First-principles data

| Crystal | Symmetry | System | Functional | Remark | Result |
|---|---|---|---|---|---|
| gas-phase DI process e⁻ + Zn(OAc) → Zn + OAc⁺ + 2e⁻ accompanied by isomerization of the fragment ion | - | - | CCSD(T)//ωB97X-D3(BJ) | not checked against measurements | thermochemical threshold energy at 0 K 9.89 eV |
| bare Ru(0001) surface | - | reaction Ru(tmm)(CO)3 → C7H5O3Ru* + H* (by C-H scission; Ru(tmm)(CO)3 = tricarbonyl(trimethylenemethane)ruthenium) at a full inhibitor layer of N,N-dimethylaniline (bound by PhNMe2 → C8H10N* + ½ H2; 1.9 per nm²), 1.57 nm² surface unit cell | rev-vdW-DF2//r2SCAN+rVV10 | not checked against measurements; the inhibitors move aside, over an unknown barrier | transition-state energy (relative to the separated reactants) 1.28 eV; activation barrier (from the adsorbed state) 1.75 eV; shift of the transition-state energy by the inhibitor (inhibited less uninhibited surface, each at its best site) 4.32 eV; reaction energy (from the separated reactants to the adsorbed products) 0.86 eV |
| a-In–Ga–Zn–O with cation ratio In:Ga:Zn = 1:1:2 | - | Zn atom (neighbours O at 1.97, 1.98 and 2.17 Å; H at 1.53 Å; nearest metal Zn at 2.83 Å; 1.53 Å from the defect) at interstitial H (charge -1; as H on metal; nearest metals Zn at 1.5 Å, In at 2.0 Å, In at 3.3 Å, Zn at 3.6 Å and In at 3.7 Å) | LAK ΔSCF on r2SCAN geometries | not checked against measurements; a learned potential made the glass; usually not the lowest form at this charge; includes a lasting rearrangement of the glass; without the cell's charged background, about 0.2 eV higher per unit of positive charge | core-level Zn 2p binding-energy shift (relative to its element's mean in the defect-free film) 0.37 eV |
| RuO2 | P42/mnm | interstitial H, most stable site, H next to 1 O, H taken from H2 gas | PBEsol on rescaled r2SCAN geometries | not checked against measurements; run without spin, though r2SCAN would give the crystal moments | solution energy (without zero-point energy) -0.21 eV; solution energy (with zero-point energy from r2SCAN) -0.01 eV |